Task: estimate the HSE06 on r²SCAN geometries result for an O atom (bonded to 2 Ga and 2 Zn at 1.96 to 2.07 Å) in low-density amorphous structure of InGaZnO4 at 5.24 grams per cubic centimetre (defect-free quenched configuration #6) (remark: such values missed their lab check; a learned potential made the glass).
Answer: nuclear quadrupole coupling constant C_Q of ¹⁷O 1.82 MHz